Task: estimate the CCSD(T)//ωB97X-D3(BJ) result for the splitting of SnF(g) into atomic tin and atomic fluorine (remark: not checked against measurements; an atom's spin-orbit lowering may be too small).
Answer: bond dissociation energy at 0 K 4.90 eV

Task: estimate the CCSD(T)//ωB97X-D3(BJ) result for the gas-phase dissociation AlH(OEt) → Al(OEt) + H (remark: not checked against measurements).
Answer: bond dissociation energy at 0 K 1.42 eV

Q: What does ωB97M-V//ωB97X-D3(BJ) give for the AsH2 + SH dissociation channel of the isolated AsH2(SH) molecule (remark: not checked against measurements)?
A: The bond dissociation energy at 0 K is 2.54 eV.

Q: What does B2GP-PLYP-D3(BJ)//ωB97X-D3(BJ) give for the unimolecular decomposition of CHF=CF to C2HF + F in the gas phase (parent molecule: 1,2-difluorovinyl radical) (remark: not checked against measurements)?
A: The bond dissociation energy at 0 K is 2.27 eV.

Task: estimate the ωB97M-V//ωB97X-D3(BJ) result for the GaCl3 + AsH3 dissociation channel of the isolated GaCl3(AsH3) molecule (remark: not checked against measurements).
Answer: bond dissociation energy at 0 K 0.51 eV

Task: estimate the B2GP-PLYP-D3(BJ)//ωB97X-D3(BJ) result for the gas-phase dissociation SnCp → Sn + Cp (remark: not checked against measurements; an atom's spin-orbit lowering may be too small).
Answer: bond dissociation energy at 0 K 2.53 eV

Task: estimate the ωB97M-V//ωB97X-D3(BJ) result for the gas-phase dissociation Al(C5Me5) → Al + C5Me5 (remark: not checked against measurements).
Answer: bond dissociation energy at 0 K 3.89 eV

Task: estimate the ωB97M-V//ωB97X-D3(BJ) result for the W(CO)2(PH3) + CO dissociation channel of the isolated W(CO)3(PH3) molecule (remark: not checked against measurements).
Answer: bond dissociation energy at 0 K 2.26 eV

Q: What does CCSD(T)//ωB97X-D3(BJ) give for the gas-phase dissociation GeH3(NH2) → GeH2(NH2) + H (remark: not checked against measurements)?
A: The bond dissociation energy at 0 K is 3.48 eV.

Q: What does PBE0-D3(BJ)//ωB97X-D3(BJ) give for the removal of one bromine atom from an isolated PBr3 molecule to leave PBr2 (remark: not checked against measurements)?
A: The bond dissociation energy at 0 K is 2.57 eV.

Task: estimate the ωB97M-V//ωB97X-D3(BJ) result for the gas-phase dissociation ZrCl2(OMe)2 → ZrCl(OMe)2 + Cl (remark: not checked against measurements).
Answer: bond dissociation energy at 0 K 5.09 eV

Q: What does r2SCAN-D4//ωB97X-D3(BJ) give for the gas-phase dissociation AlCl2(NMe3) → AlCl2 + NMe3 (remark: not checked against measurements)?
A: The bond dissociation energy at 0 K is 1.41 eV.

Task: estimate the r2SCAN-D4//ωB97X-D3(BJ) result for the ZnCl2 + PH3 dissociation channel of the isolated ZnCl2(PH3) molecule (remark: not checked against measurements).
Answer: bond dissociation energy at 0 K 0.46 eV

Task: estimate the PBE0-D3(BJ)//ωB97X-D3(BJ) result for the removal of one fluorine atom from an isolated TaH2F2 molecule to leave TaH2F (remark: not checked against measurements).
Answer: bond dissociation energy at 0 K 6.52 eV

Q: What does ωB97M-V//ωB97X-D3(BJ) give for the gas-phase dissociation AlMeBr → AlBr + CH3 (remark: not checked against measurements)?
A: The bond dissociation energy at 0 K is 1.34 eV.

Task: estimate the B2GP-PLYP-D3(BJ)//ωB97X-D3(BJ) result for the gas-phase dissociation GeH2(NMe2) → GeH(NMe2) + H (remark: not checked against measurements).
Answer: bond dissociation energy at 0 K 1.62 eV